Computed values

r²SCAN+rVV10 gives a short-circuited metal-ferroelectric-metal capacitor of P4mm KNbO3(001) with LaO-terminated LaNiO3(001) as the metal (17 cation planes thick, ending in NbO2, cubic perovskite LaNiO3 strained to fit the film, abrupt single-domain model) (remark: not checked against measurements) an out-of-plane strain at the film centre with respect to bulk constrained to the same in-plane lattice of -1.0 % and a bulk ⟨Δz⟩ (mean out-of-plane polar cation–anion offset) of 0.14 Å.

r²SCAN+rVV10 predicts that a shorted KNbO3-based FeCAP (P4mm phase, (001) orientation) with Al(001) electrodes (17 cation planes thick, ending in KO, fcc Al strained to fit the film, abrupt single-domain model) (remark: not checked against measurements; an electrode reconstructed) has an out-of-plane strain at the film centre with respect to bulk constrained to the same in-plane lattice of -1.0 %.